Computed values

According to r2SCAN meta-GGA, Ga₄AlBN₆ in No. 146 (pressure: 6 GPa) has a frequency of the lowest Γ-point optical mode (negative values denote imaginary frequencies) of 166.7 1/cm.